Calculated properties

When Cr6NbGe6 (#191) is calculated with SCAN (remark: doubtful: it includes the strain energy of another functional's geometry), the heat of formation is -0.12 eV per atom.